DFT results

DFT-PBEsol gives CrNa3O4(100) surface (I-42m) (5.0-Å-thick slab) a density of states within about 0.2 eV of the Fermi level of 0.570 states/eV per atom, a spin polarisation near the Fermi level of 98.98 % and a largest spin moment on one atom of 0.662 μB.
DFT-r2SCAN predicts that PdScSi(11-20) surface (P-6m2) (8.4-Å-thick slab) has a density of states within about 0.2 eV of the Fermi level of 0.383 states/eV per atom.
DFT-r2SCAN predicts that Ni8Sb(001) surface (I4/mmm) (5.4-Å-thick slab) (remark: doubtful) has a density of states within about 0.2 eV of the Fermi level of 1.096 states/eV per atom and a spin polarisation near the Fermi level of -74.30 %.
DFT-PBEsol gives CrNi5 (P4/mmm) a density of states within about 0.2 eV of the Fermi level of 1.506 states/eV per atom, a spin polarisation near the Fermi level of -47.44 % and a largest spin moment on one atom of 0.658 μB.
HISS gives Cu2Pt3Mo(101) surface (P4/mmm) (10.7-Å-thick slab) a density of states within about 0.2 eV of the Fermi level of 0.384 states/eV per atom.
HSEsol gives Ba2As(100) surface (I4/mmm) (4.9-Å-thick slab) a density of states within about 0.2 eV of the Fermi level of 1.104 states/eV per atom.
r2SCAN+SOC predicts that RhTi3(001) surface (Cmcm) (8.8-Å-thick slab) has a density of states within about 0.2 eV of the Fermi level of 1.135 states/eV per atom.
BLYP gives ZnRhSr2(11-20) surface (R3m) (8.6-Å-thick slab) (remark: doubtful) a density of states within about 0.2 eV of the Fermi level of 0.566 states/eV per atom.